According to r2SCAN+rVV10, a 4-atom Sb nanocluster on β-Si<sub>3</sub>N<sub>4</sub>(10-10) whose surface holds 4.5 NH<sub>2</sub> and 4.5 NH per nm² (unreacted with the surface) (remark: this method missed its lab check) has an E<sub>upright</sub>/heaped − E<sub>flat</sub> of -1.16 eV. At the DFT (PBEsol) level, a 3-atom Sb cluster on TiN(111) capped by 1 ML F occupying the N sites of the following layer (unreacted with the surface) (remark: the same calculation in r2SCAN+rVV10 missed its lab check; an idealized termination) shows an E<sub>upright</sub>/heaped − E<sub>flat</sub> of 0.00 eV. According to HSE06+D3(BJ)//r2SCAN+rVV10, 6-atom Nb nucleus on a substrate-free MoS<sub>2</sub> monolayer with one S vacancy for every 16 top S sites (unreacted with the surface) (remark: the same calculation in r2SCAN+rVV10 missed its lab check; rests on an intact structure that is metastable against reacting with the surface; the program warned about an electronic state; the flat form isn't level) has an E<sub>upright</sub>/heaped − E<sub>flat</sub> of -1.09 eV.